Within r2SCAN+rVV10, Si2CGe (P-6m2) is found to have a mean atomic volume of 20.8 Å^3/atom.